Formula, System, Functional, Remark, Result
"In-Ga-Zn oxide (amorphous, 10:1:1 metal atomic ratio)", "In atom (neighbours O at 2.12, 2.14, 2.16, 2.18 and 2.63 Å; H at 1.92 Å; nearest metal Ga at 3.11 Å; 1.92 Å from the defect) at interstitial H (charge -1; as H on metal; nearest metals In at 1.9 Å, In at 2.0 Å, Ga at 2.8 Å, Ga at 3.0 Å and In at 3.1 Å)", LAK ΔSCF on r2SCAN geometries, "not checked against measurements; a learned potential made the glass; usually not the lowest form at this charge; without the cell's charged background, about 0.2 eV higher per unit of positive charge", ΔEB(In 3d) with respect to the pristine-film In average 0.08 eV
amorphous InGaZnO4 of low density (5.24 g/cm³), "In atom (with a share of the trapped electrons; neighbours O at 2.09, 2.18, 2.19 and 2.19 Å; nearest metal In at 2.86 Å; 2.59 Å from the defect) at interstitial H (charge -1; as a hydroxyl; nearest metals In at 2.6 Å, Zn at 2.6 Å, Ga at 3.0 Å, Ga at 3.0 Å and Ga at 3.1 Å)", LAK ΔSCF on r2SCAN geometries, "not checked against measurements; a learned potential made the glass; metals trap two of the electrons, and in HSE06 such forms are almost never as stable as charge +1; without the cell's charged background, about 0.2 eV higher per unit of positive charge", ΔEB(In 3d) with respect to the pristine-film In average -0.40 eV
a-InZnO (In:Zn = 1:1), "In atom (neighbours O at 2.07, 2.09, 2.10 and 2.23 Å; H at 1.95 Å; nearest metal In at 3.11 Å; 1.95 Å from the defect) at interstitial H (charge -1; as H on metal; nearest metals In at 2.0 Å, In at 2.0 Å, Zn at 2.8 Å, In at 2.9 Å and In at 3.8 Å)", LAK ΔSCF on r2SCAN geometries, "not checked against measurements; a learned potential made the glass; usually not the lowest form at this charge; without the cell's charged background, about 0.2 eV higher per unit of positive charge", ΔEB(In 3d) with respect to the pristine-film In average -0.08 eV
"In-Ga-Zn oxide (amorphous, 2:2:1 metal atomic ratio)", "In atom (with a share of the trapped electrons; neighbours O at 2.18, 2.23, 2.27, 2.29 and 2.42 Å; nearest metal Ga at 2.64 Å; 2.75 Å from the defect) at interstitial H (charge -1; as a hydroxyl; nearest metals Zn at 2.3 Å, Ga at 2.4 Å, Ga at 2.4 Å, In at 2.8 Å and In at 2.9 Å)", r2SCAN ΔSCF, "not checked against measurements; a learned potential made the glass; it may ionize in a larger cell; metals trap two of the electrons, and in HSE06 such forms are almost never as stable as charge +1; without the cell's charged background, about 0.2 eV higher per unit of positive charge", ΔEB(In 3d) with respect to the pristine-film In average -0.43 eV
"In-Ga-Zn oxide (amorphous, 4:2:3 metal atomic ratio)", "In atom (with a share of the trapped electrons; neighbours O at 2.06, 2.09 and 2.24 Å; nearest metal Ga at 2.66 Å; 3.84 Å from the defect) at an O vacancy holding one H (charge -1; as H on metal; the missing O was bonded to 2 In and 1 Ga; nearest metals Ga at 1.7 Å, In at 2.1 Å, Zn at 2.7 Å, In at 3.4 Å and Zn at 3.5 Å)", HSE06 ΔSCF on r2SCAN geometries, "not checked against measurements; a learned potential made the glass; it may ionize in a larger cell; metals trap two of the electrons, and in HSE06 such forms are almost never as stable as charge +1; includes a lasting rearrangement of the glass; without the cell's charged background, about 0.2 eV higher per unit of positive charge", ΔEB(In 3d) with respect to the pristine-film In average -0.62 eV
"In-Ga-Zn oxide (amorphous, 3:1:2 metal atomic ratio)", metal with a share of the trapped electrons at an O vacancy (charge 0), HSE06 ΔSCF on r2SCAN geometries, not checked against measurements; a learned potential made the glass; some sites may ionize in a larger cell; some sites include a lasting rearrangement of the glass, average In 3d chemical shift at 21 indium sites from the mean indium binding energy in the defect-free film -0.45 eV; In 3d binding energy minus its mean value in the defect-free film (minimum over 21 In sites) -0.86 eV; In 3d BE shift vs. the defect-free film's In mean (highest of 21 sites occupied by In) 0.02 eV; site-to-site variation (1σ) in the In 3d core-level shift across the 21 sites where the atom in question is In 0.25 eV; mean In 3d core-level binding-energy shift over the 5 sites bonded to 3 O (relative to the In mean in the defect-free film) -0.50 eV; mean In 3d core-level binding-energy shift over the 9 sites bonded to 4 O (relative to the In mean in the defect-free film) -0.45 eV
"In-Ga-Zn oxide (amorphous, 1:1:2 metal atomic ratio)", "In atom (neighbours O at 2.09, 2.12, 2.14 and 2.20 Å; H at 1.85 Å; nearest metal Zn at 2.97 Å; 1.85 Å from the defect) at an O vacancy holding one H (charge +1; as H on metal; the missing O was bonded to 1 In, 1 Ga and 2 Zn; nearest metals Zn at 1.6 Å, In at 2.0 Å, Ga at 2.5 Å, Zn at 3.1 Å and Zn at 3.3 Å)", r2SCAN ΔSCF, "not checked against measurements; a learned potential made the glass; includes a lasting rearrangement of the glass; without the cell's charged background, about 0.2 eV higher per unit of positive charge", ΔEB(In 3d) with respect to the pristine-film In average 0.04 eV
glassy In₂O₃, "In atom (neighbours O at 2.03, 2.12, 2.26 and 2.27 Å; H at 1.74 Å; nearest metal In at 3.15 Å; 1.74 Å from the defect) at an O vacancy holding two H (charge 0; as two H on metals; the missing O was bonded to 4 In; nearest metals In at 2.1 Å, In at 2.4 Å, In at 2.7 Å, In at 2.8 Å and In at 3.5 Å)", LAK ΔSCF on r2SCAN geometries, not checked against measurements; a learned potential made the glass; includes a lasting rearrangement of the glass, ΔEB(In 3d) with respect to the pristine-film In average 0.35 eV
"In-Ga-Zn oxide (amorphous, 4:1:1 metal atomic ratio)", "In atom (neighbours O at 2.05, 2.09, 2.14 and 2.20 Å; H at 1.85 Å; nearest metal In at 3.08 Å; 1.85 Å from the defect) at interstitial H (charge -1; as H on metal; nearest metals In at 1.9 Å, In at 2.1 Å, In at 2.9 Å, In at 3.0 Å and Zn at 3.4 Å)", r2SCAN ΔSCF, "not checked against measurements; a learned potential made the glass; usually not the lowest form at this charge; without the cell's charged background, about 0.2 eV higher per unit of positive charge", ΔEB(In 3d) with respect to the pristine-film In average -0.08 eV
"In-Ga-Zn oxide (amorphous, 3:1:1 metal atomic ratio)", "In atom (neighbours O at 2.07, 2.10, 2.11, 2.11 and 2.22 Å; nearest metal Ga at 3.18 Å), defect-free, quenched sample 2", r2SCAN ΔSCF, not checked against measurements; a learned potential made the glass, ΔEB(In 3d) with respect to the pristine-film In average -0.05 eV
a-InZnO (In:Zn = 2:1), metal atom (of those within 4 Å) whose 1s level changes most at interstitial H (charge +1), r2SCAN ΔSCF, "not checked against measurements; a learned potential made the glass; without the cell's charged background, about 0.2 eV higher per unit of positive charge; some sites include a lasting rearrangement of the glass", average In 3d chemical shift at 4 indium sites from the mean indium binding energy in the defect-free film -0.02 eV; In 3d binding energy minus its mean value in the defect-free film (minimum over 4 In sites) -0.22 eV; In 3d BE shift vs. the defect-free film's In mean (highest of 4 sites occupied by In) 0.18 eV; average Zn 2p chemical shift at 4 zinc sites from the mean zinc binding energy in the defect-free film 0.21 eV; Zn 2p binding energy minus its mean value in the defect-free film (minimum over 4 Zn sites) -0.06 eV; Zn 2p BE shift vs. the defect-free film's Zn mean (highest of 4 sites occupied by Zn) 0.44 eV
"In-Ga-Zn oxide (amorphous, 5:1:6 metal atomic ratio)", "In atom (neighbours O at 2.12, 2.14, 2.16, 2.16 and 2.22 Å; nearest metal Zn at 3.05 Å; 2.89 Å from the defect) at interstitial H (charge +1; as a hydroxyl; nearest metals Zn at 2.6 Å, Ga at 2.7 Å, Zn at 2.8 Å, Zn at 2.8 Å and In at 2.9 Å)", HSE06 ΔSCF on r2SCAN geometries, "not checked against measurements; a learned potential made the glass; without the cell's charged background, about 0.2 eV higher per unit of positive charge", ΔEB(In 3d) with respect to the pristine-film In average 1.00 eV
amorphous In-Ga-Zn oxide (In:Ga:Zn = 5:1:3), "In atom (with a share of the trapped electrons; neighbours O at 2.06, 2.17, 2.30 and 2.39 Å; nearest metal In at 2.92 Å; 1.68 Å from the defect) at an O vacancy (charge 0; the missing O was bonded to 3 In and 1 Zn; nearest metals In at 1.7 Å, In at 1.8 Å, In at 2.7 Å, Zn at 2.7 Å and In at 3.6 Å)", LAK ΔSCF on r2SCAN geometries, not checked against measurements; a learned potential made the glass, ΔEB(In 3d) with respect to the pristine-film In average 0.00 eV
"In-Ga-Zn oxide (amorphous, 1:2:1 metal atomic ratio)", "In atom (neighbours O at 2.09, 2.13, 2.14, 2.16, 2.20 and 2.24 Å; nearest metal In at 3.09 Å), defect-free, quenched sample 1", r2SCAN ΔSCF, not checked against measurements; a learned potential made the glass, ΔEB(In 3d) with respect to the pristine-film In average -0.56 eV
"In-Ga-Zn oxide (amorphous, 2:1:1 metal atomic ratio)", "In atom (with a share of the trapped electrons; neighbours O at 2.17, 2.30, 2.33, 2.36 and 2.43 Å; nearest metal Ga at 2.76 Å; 2.96 Å from the defect) at interstitial H (charge -1; as a hydroxyl; nearest metals Zn at 2.5 Å, Ga at 2.8 Å, In at 2.8 Å, In at 3.0 Å and In at 3.0 Å)", HSE06 ΔSCF on r2SCAN geometries, "not checked against measurements; a learned potential made the glass; it may ionize in a larger cell; metals trap two of the electrons, and in HSE06 such forms are almost never as stable as charge +1; without the cell's charged background, about 0.2 eV higher per unit of positive charge", ΔEB(In 3d) with respect to the pristine-film In average -0.31 eV
amorphous HfO2 on amorphous In2O3, In atom (bonded to 5 O at 2.12 to 2.27 Å; 5.0 Å into the amorphous In2O3 from the interface) in a stack, PBEsol ΔSCF on HSE06 geometries, atoms' shifts narrowly missed their lab check; one small model of the interface, ΔBE(In 3d) vs. the amorphous In₂O₃ interior mean 0.30 eV; initial-state ΔBE(In 3d) vs. mean line in the a-In₂O₃ interior 0.31 eV; final-state contribution to the In 3d core-level shift relative to the mean line inside the amorphous In₂O₃ -0.01 eV